1. polar o-Hf0.5Zr0.5O2 with 6.25% of the cations replaced by Er and 1.56% of the O sites left vacant as compensation, uniform switching through the tetragonal structure, (001) film, ε_biax = 0%, one quasirandom Hf15Zr15Er2O63 cell: r²SCAN (remark: not checked against measurements) energy barrier for polarization reversal 50.0 meV per formula unit, ΔE between final and initial polarization states, E_final − E_initial, with dopants kept on their original sites 14.5 meV per formula unit, spontaneous polarization P_s (half the switched charge along c) 47.2 μC/cm2
2. polar Pca2₁ phase of HfO2 with 6.25 cat.% Y and 6.25 cat.% Nb, ε = 0% (biaxial), (001) film, Hf28Y2Nb2O64 SQS supercell, uniform P reversal, oxygen moving across the cation planes via a Pbcm structure: HSE06 on r²SCAN+rVV10 geometries (remark: not checked against measurements) energy barrier for polarization reversal 187.7 meV per formula unit
3. In-substituted wurtzite GaN (16.7% cation-site substitution), (0001) film, equibiaxial strain -3%, one SQS realization (Ga40In8N48), lowest unconstrained path found for polarization switching in 48 f.u.: GGA-PBEsol (remark: not checked against measurements) energy barrier for polarization reversal 126.4 meV per formula unit
4. polar orthorhombic (Pca21) Hf0.5Zr0.5O2 with uncompensated vacancies on 3.12% of the O sites, (111) film at +2% biaxial strain, one quasi-random Hf16Zr16O62 cell, uniform polarization reversal through the tetragonal structure: GGA-PBEsol (remark: not checked against measurements; the tetragonal structure is distorted) energy barrier for polarization reversal 53.0 meV per formula unit, ΔE between final and initial polarization states, E_final − E_initial, with dopants kept on their original sites -3.3 meV per formula unit, spontaneous polarization P_s (half the switched charge along c) 51.2 μC/cm2
5. polar orthorhombic (Pca21) ZrO2 with Mg on 6.25% of the cation sites and Mo on 6.25% of the cation sites, stress-free, one quasi-random Zr28Mg2Mo2O64 cell, uniform polarization reversal with oxygen crossing the cation planes, through Pbcm: LDA (remark: not checked against measurements) energy barrier for polarization reversal 112.3 meV per formula unit, ΔE between final and initial polarization states, E_final − E_initial, with dopants kept on their original sites 2.9 meV per formula unit, spontaneous polarization P_s (half the switched charge along c) 67.4 μC/cm2
6. polar Pca2₁ phase of HfO2 with 6.25 cat.% Ba and 12.5 cat.% Ta, zero stress, one Hf26Ta4Ba2O64 SQS supercell, best unconstrained minimum-energy path found for switching 32 f.u.: HSE06 on r²SCAN+rVV10 geometries (remark: not checked against measurements) energy barrier for polarization reversal 15.6 meV per formula unit
7. wurtzite-structure GaN containing 8.33 at.% zinc and 8.33 at.% silicon relative to total cations, (0001) film, 0% biaxial strain, Ga40Zn4Si4N48 SQS cell, homogeneous polarization switching via the h-BN-like structure: r²SCAN+rVV10 (remark: not checked against measurements) energy barrier for polarization reversal 553.8 meV per formula unit, ΔE between final and initial polarization states, E_final − E_initial, with dopants kept on their original sites 0.7 meV per formula unit, spontaneous polarization P_s (half the switched charge along c) 135.7 μC/cm2
8. polar Pca2₁ phase of Hf0.5Zr0.5O2 with 3.12 cat.% Ge and 3.12 cat.% Ti, at zero stress, one Hf15Zr15GeTiO64 SQS realization, spatially uniform switching, roles of polar and spacer layers exchanged: HSE06 on r²SCAN+rVV10 geometries (remark: not checked against measurements; may be too low, as this method's own top may lie elsewhere; another path to the same state is lower) energy barrier for polarization reversal 18.6 meV per formula unit